Calculated properties

Compound  Functional  Interface energy [J/m²]
Sc5Si3 on a diamond(111) substrate  r2SCAN  2.91